Al3Ga5N4P4 [P1] by HSE → enthalpy of formation -0.54 eV per atom
Au4 Cu1 Ga2 [Pbam] by HSE (remark: doubtful: it includes the strain energy of another functional's geometry) → enthalpy of formation -0.13 eV per atom
In5Ga2As7 [R3m] by BEEF-vdW (remark: doubtful: it includes the strain energy of another functional's geometry) → enthalpy of formation -0.22 eV per atom
Cd2 S3 Se2 Zn3 [Imm2] by GGA-PBEsol → enthalpy of formation -0.68 eV per atom
Co1 Pt3 [Pmmm] by GGA-PBEsol → enthalpy of formation -0.03 eV per atom
C6 Ta5 Zr1 [Cmmm] by PET-MAD-S 1.6 (machine-learned potential) → enthalpy of formation -0.78 eV per atom
Be1 Mg2 Se1 Te2 [Cm] by PET-OMAD-S (machine-learned potential) → enthalpy of formation -0.69 eV per atom
Cl2 Mn1 O2 Sn2 [C2/m] by r2SCAN+rVV10 (remark: not the ground state) → enthalpy of formation -1.55 eV per atom
Ir1 Nb4 Ti4 [I4/mmm] by SevenNet-l3i5 (machine-learned potential) → enthalpy of formation -0.22 eV per atom
As3 Au4 Ba2 P1 Sr2 [C2] by GGA-PBEsol (remark: doubtful: it relaxed to a cell whose proportions differ from the given one's by over 8%) → enthalpy of formation -0.84 eV per atom
Au1 Ga1 Sr4 [P4/mmm] by PET-MAD-S 1.6 (machine-learned potential) → enthalpy of formation -0.43 eV per atom
Al1 Ge4 Hf2 [P$\bar{4}$m2] by r²SCAN → enthalpy of formation -0.35 eV per atom
In3 Se1 [R$\bar{3}$m] by GGA-PBEsol → enthalpy of formation -0.20 eV per atom
Ge8 S3 Se3 Te2 [Cm], 2D slab, 1-layer slab by MS1 (remark: doubtful: it includes the strain energy of another functional's geometry) → enthalpy of formation -0.09 eV per atom
In1 N2 Sc3 [P6$_3$/mmc] by PET-OMAD-S (machine-learned potential) → enthalpy of formation -1.60 eV per atom
Ca3 P1 Sb2 [P6$_3$] by HSE (remark: doubtful: it includes the strain energy of another functional's geometry) → enthalpy of formation -1.01 eV per atom
La2Pt2In [P4/mbm] by r²SCAN → enthalpy of formation -1.18 eV per atom
Co1 Fe6 Mn2 [R$\bar{3}$] by PET-OMat-S (machine-learned potential) → enthalpy of formation 0.04 eV per atom
As1 Cs2 Mg2 P5 Zn6 [Fmm2] by r2SCAN-L (remark: doubtful: it includes the strain energy of another functional's geometry) → enthalpy of formation -0.49 eV per atom
Al1 Nb5 [Cmmm] by HSE (remark: doubtful: it includes the strain energy of another functional's geometry) → enthalpy of formation -0.15 eV per atom
S2 Se2 Ta1 W1 [Cm], 2D slab, 1-layer slab by rVV10 → enthalpy of formation -0.70 eV per atom
Rh4CuNi3Al4 [Amm2] by GGA-PBEsol → enthalpy of formation -0.24 eV per atom
HfTiCr6C4N4 [P-1] by r2SCAN+rVV10 (remark: doubtful: it includes the strain energy of another functional's geometry) → enthalpy of formation -0.43 eV per atom
B2 Ca1 Co2 N1 [I4/mmm] by r²SCAN → enthalpy of formation -0.61 eV per atom